{"formula": "ScOs2", "sg": "P6_3/mmc", "case": "single-crystalline, (10-10) top surface, in-plane current with I ⟂ [-12-10], specularity parameter p = 0 at all surfaces", "xc": "r2SCAN + a Boltzmann size-effect model", "remark": "not checked against measurements; its bulk resistivity comes from a calculation that missed its lab check; the mean free path is too short for Boltzmann transport to be reliable", "ρ_film (5 nm, 295 K) [μΩ·cm]": 39.4, "ρ_film (10 nm, 295 K) [μΩ·cm]": 37.9, "ρ_film (20 nm, 295 K) [μΩ·cm]": 37.1}